{"compound": "Rb₂Ge₂Se₅", "space_group": "P2₁/c, No. 14", "method": "r2SCAN+rVV10", "mean electron mass [m_e]": 0.44}
{"compound": "Na₂H₄ScO₄Cl", "space_group": "P4/nmm, No. 129", "method": "EV93", "mean electron mass [m_e]": 0.53}
{"compound": "SrHOCl", "space_group": "P6₃mc, No. 186", "system": "(112̄0) plane strained biaxially by +2.25%, remaining dimensions unchanged", "method": "DFT-HSE06", "mean electron mass [m_e]": 0.42}
{"compound": "Sr₄ZnCdGe₄O₂S₁₂", "space_group": "P4̄, No. 81", "method": "DFT-r2SCAN", "mean electron mass [m_e]": 0.29}
{"compound": "hexagonal tungsten trioxide", "space_group": "P6/mmm, No. 191", "system": "+2.25% [11̄00]/[0001] shear strain", "method": "DFT-HSE06", "mean electron mass [m_e]": 0.28, "observed": "unstrained WO3 (P21/c): electron mass 0.9 m_e (298 K, approximate value)"}
{"compound": "CaZrSeO₆", "space_group": "P312, No. 149", "system": "ε_biax = -0.8% in the (112̄0) plane", "method": "DFT-PBEsol", "mean electron mass [m_e]": 0.54}
{"compound": "Ga₅P₂AsSb₂", "space_group": "Imm2, No. 44", "method": "r2SCAN+D3(BJ)", "mean electron mass [m_e]": 0.08}
{"compound": "LiTiPtGa", "space_group": "F4̄3m, No. 216", "method": "DFT-r2SCAN", "mean electron mass [m_e]": 0.76}
{"compound": "Lu₃Ga₂Al₂N₇", "space_group": "R3m, No. 160", "method": "BEEF-vdW", "mean electron mass [m_e]": 0.31}
{"compound": "Ca₂BiI", "space_group": "R3̄m, No. 166", "method": "DFT (LDA)", "mean electron mass [m_e]": 0.35}
{"compound": "In2GaAlP4", "space_group": "R3m", "system": "+1.6% biaxial strain in the (0001) plane, other dimensions held", "method": "DFT-PBEsol", "mean electron mass [m_e]": 0.10}
{"compound": "Li2CaPbCl6", "space_group": "R3", "system": "+3% uniaxial strain along [0001]", "method": "r2SCAN-L", "mean electron mass [m_e]": 1.25}
{"compound": "K₂TlPO₄", "space_group": "Imm2, No. 44", "method": "r2SCAN+D3(BJ)", "remark": "doubtful", "mean electron mass [m_e]": 1.02}
{"compound": "In₆WO₁₂", "space_group": "R3̄, No. 148", "system": "(101̄0) plane strained biaxially by +2.4%, remaining dimensions unchanged", "method": "DFT-r2SCAN", "mean electron mass [m_e]": 0.25}
{"compound": "RuInF₆", "space_group": "R3̄m, No. 166", "method": "DFT-r2SCAN", "remark": "not the ground state; doubtful: the gap is so narrow that the bands may be inverted", "mean electron mass [m_e]": 0.42}
{"compound": "SnPbMg₂Se₂Te₂", "space_group": "P3m1, No. 156", "method": "SCAN", "remark": "doubtful", "mean electron mass [m_e]": 0.35}